First-principles data

## wolframite-type ScTaO$_{4}$ (space group P2/c, monoclinic), substitutional Ni on the Sc site, 1 out of 8
r2SCAN meta-GGA results
net μ$_{spin}$ per cell: 3 μ_B
highest spin magnetic moment among all atomic sites: 2.028 μ_B

## Fe$_{2}$Rh$_{3}$Au$_{3}$Al$_{4}$ (space group I4/mmm, tetragonal)
BEEF-vdW results
near-Fermi-level density of states (DOS, window half-width ≈ 0.4 eV): 0.521 states/eV per atom
spin polarisation near the Fermi level: -43.52 %
highest spin magnetic moment among all atomic sites: 2.913 μ_B

## CaV$_{2}$Ga$_{4}$ (space group I4/mmm, tetragonal), neutral Ca-on-Ga antisite, 28-atom supercell
r2SCAN meta-GGA results
near-Fermi-level density of states (DOS, window half-width ≈ 0.4 eV): 0.693 states/eV per atom

## Ba$_{2}$CaCu$_{2}$ZnO$_{6}$ (101) surface (space group P4/mmm, tetragonal), thickness t = 11.0 Å
EV93 results
near-Fermi-level density of states (DOS, window half-width ≈ 0.2 eV): 0.227 states/eV per atom

## MoMnIr$_{2}$ (space group P4/mmm, tetragonal), neutral Mo monovacancy, 32-atom supercell
r2SCAN meta-GGA results
remark: doubtful
near-Fermi-level density of states (DOS, window half-width ≈ 0.4 eV): 0.693 states/eV per atom
spin polarisation near the Fermi level: -16.76 %
net μ$_{spin}$ per cell: 14.47 μ_B
highest spin magnetic moment among all atomic sites: 3.037 μ_B

## Ti$_{3}$Rh$_{2}$Pd (101) surface (space group P4/mmm, tetragonal), thickness t = 11.2 Å
HSE06 hybrid DFT results
calculated energy gap: 0.00 eV

## ScCu2O4 (space group C2/c), Zr substituting for Sc, 1 in 4
r2SCAN+D3(BJ)-ATM results
spin polarisation near the Fermi level: 94.08 %
net μ$_{spin}$ per cell: 5 μ_B
highest spin magnetic moment among all atomic sites: 0.454 μ_B

## Ba$_{2}$ThAg$_{2}$Se$_{5}$ (010) surface (space group C2/m, monoclinic), thickness t = 4.3 Å
HISS results
electron affinity χ: 2.59 eV

## ZrNb$_{2}$Mo (110) surface (space group P4/mmm, tetragonal), thickness t = 6.8 Å
r2SCAN meta-GGA results
mean NN distance: 2.763 Å
film thickness t from the outermost nuclear positions: 4.664 Å
minimum atomic pair distance r$_{min}$: 2.660 Å

## Cd$_{2}$OS (space group Pnma, orthorhombic), neutral Cd monovacancy (4-fold site), 32-atom supercell
HSE06 hybrid DFT results
remark: doubtful: the moment doesn't fit the electron count, so bands are partly filled on this k-mesh
calculated largest eigenvalue gap in the neighborhood of the Fermi level: 0.949 eV
calculated energy gap between occupied and unoccupied states: 0.000 eV
net μ$_{spin}$ per cell: 0.505 μ_B
highest spin magnetic moment among all atomic sites: 0.160 μ_B

## ScZrRuFe (space group F$\bar{4}$3m, cubic), substitutional Ta on the Zr site, 1 out of 8
PET-OMat-S (machine-learned potential) results
substitution energy: -0.15 eV

## ZrPt$_{2}$Se$_{4}$Te$_{2}$ (space group P3m1, trigonal), neutral Se-on-Te antisite (next to 3 Pt), 36-atom supercell
HSE06+D3(BJ) results
near-Fermi-level density of states (DOS, window half-width ≈ 0.4 eV): 0.122 states/eV per atom

## Pb2SSe (space group Fmmm)
PET-MAD-S 1.6 (machine-learned potential) results
volume per atom: 28.1 A^3/atom

## Y$_{3}$PdCu$_{2}$ (110) surface (space group P4/mmm, tetragonal), thickness t = 4.9 Å
r2SCAN meta-GGA results
mean NN distance: 2.751 Å
film thickness t from the outermost nuclear positions: 2.559 Å
minimum atomic pair distance r$_{min}$: 2.725 Å

## MgZrGa2 (space group P4/mmm), Zn substituting for Ga, 1 in 16
optB88-vdW results
remark: doubtful: it includes the strain energy of another functional's geometry
substitution energy: 0.09 eV

## YHf$_{2}$N$_{3}$ (11$\bar{2}$0) surface (space group P$\bar{3}$m1, trigonal), thickness t = 4.9 Å
HSE06 hybrid DFT results
near-Fermi-level density of states (DOS, window half-width ≈ 0.2 eV): 0.444 states/eV per atom